Computed values

DFT-HSE06 run on Cs2RbNa15As6 (space group P31m) (remark: doubtful: it includes the strain energy of another functional's geometry) finished: energy of mixing ΔE_mix (reference states: RbNa5As2 and CsNa5As2, both in space group P3m1) = 1.663 meV atom⁻¹